DFT results

DFT-r2SCAN run on gadolinium thorium oxide (Gd4Th3O12) (space group P-1, triclinic) finished: density = 8.54 g/cm³, energy above competing phases = 55 meV/atom, cohesive energy = 7.47 eV/atom
r²SCAN+rVV10 run on barium platinum sulfide (Ba3PtS5) (space group P63/mcm, hexagonal) finished: density = 5.56 g/cm³, energy above competing phases = 131 meV/atom, cohesive energy = 4.78 eV/atom